When the gas-phase reaction Ta((CH3)3CN)(N(CH3)2)3 + N2H4 → Ta((CH3)3CNH)(N(CH3)2)3(NH2NH) is calculated with ωB97X-D3(BJ), the atomic charge of Ta in the first reactant from Hirshfeld population analysis is 0.67 e, the length of the reacting H–N bond in the second reactant is 1.02 angstrom and the MBO(H–N) for the reacting bond in the second reactant is 0.99.